Simulation summary

r2SCAN meta-GGA predicts that a Zn atom (with a share of the trapped electrons; neighbours O at 1.97, 2.13 and 2.17 Å; nearest metal In at 2.63 Å; 1.83 Å from the defect) at an O vacancy holding one H (charge -1; as H on metal; the missing O was bonded to 2 In, 1 Ga and 1 Zn; nearest metals Zn at 1.8 Å, In at 1.8 Å, Ga at 1.9 Å, In at 2.7 Å and Ga at 3.3 Å) in InGaZnO$_4$ quenched into the amorphous state at 270 K ps⁻¹ (remark: a learned potential made the glass; it may ionize in a larger cell; metals trap two of the electrons, and in HSE06 such forms are almost never as stable as charge +1; includes a lasting rearrangement of the glass) has a change in atomic-sphere s occupancy Δn$_s$ (same atom, with the defect minus without) of 0.07.